Simulation summary

the gas-phase reaction SiH(OMe)3 → Si(OMe)3 + H by PBE0-D3(BJ) → interatomic distance from silicon to the hydrogen atom of the leaving ligand in the reactant 1.477 angstrom, total Mayer-Wiberg bond order to the leaving ligand 0.85, relaxed force constant of the dissociating bond 290 N/m, q_Bader(LG), reactant (LG = leaving group) -0.69 e, non-ZPE-corrected dissociation energy to fragments in their unrelaxed geometries 407 kJ/mol
gas-phase reaction SiCpH3 → SiCpH2 + H by PBE0-D3(BJ) → interatomic distance from silicon to the hydrogen atom of the leaving ligand in the reactant 1.487 angstrom, total Mayer-Wiberg bond order to the leaving ligand 0.95, relaxed force constant of the dissociating bond 279 N/m, q_Bader(LG), reactant (LG = leaving group) -0.68 e, non-ZPE-corrected dissociation energy to fragments in their unrelaxed geometries 382 kJ/mol
the gas-phase reaction SiH3(OMe) → SiH2(OMe) + H by PBE0-D3(BJ) → interatomic distance from silicon to the hydrogen atom of the leaving ligand in the reactant 1.489 angstrom, total Mayer-Wiberg bond order to the leaving ligand 0.91, relaxed force constant of the dissociating bond 276 N/m, q_Bader(LG), reactant (LG = leaving group) -0.68 e, non-ZPE-corrected dissociation energy to fragments in their unrelaxed geometries 385 kJ/mol
the gas-phase reaction SiH2(NEt2)2 → SiH(NEt2)2 + H by PBE0-D3(BJ) → interatomic distance from silicon to the hydrogen atom of the leaving ligand in the reactant 1.491 angstrom, total Mayer-Wiberg bond order to the leaving ligand 0.89, relaxed force constant of the dissociating bond 270 N/m, q_Bader(LG), reactant (LG = leaving group) -0.69 e, non-ZPE-corrected dissociation energy to fragments in their unrelaxed geometries 389 kJ/mol